Simulation summary

r2SCAN predicts that TiTa2GeCN in P63mc has a formation energy per atom of -0.88 eV atom⁻¹.